## magnesium titanium nitride MgTi3N4 in Pm-3m
DFT (r2SCAN) results
net spin moment: 0.00 μB/atom

## barium antimonide Ba3Sb4 in Fdd2
r2SCAN+rVV10 results
net spin moment: 0.00 μB/atom

## manganese palladium arsenide MnPd7As2 in I4/mmm
DFT (r2SCAN) results
net spin moment: 0.47 μB/atom

## intermetallic BaZnInPb2 in I4mm
DFT (r2SCAN) results
net spin moment: 0.00 μB/atom

## Y5Nb2O12 in C2/m
r2SCAN+rVV10 results
net spin moment: 0.00 μB/atom

## potassium mercury tin selenide K2HgSnSe4 in I-42m
r2SCAN+rVV10 results
net spin moment: 0.00 μB/atom

## Ag8Cu8Zn8Sn7WSe32 in I-4
r2SCAN+rVV10 results
remark: the magnetic order is undecided
net spin moment: 0.03 μB/atom

## NaGaSiO4 in Pna21
DFT (r2SCAN) results
net spin moment: 0.00 μB/atom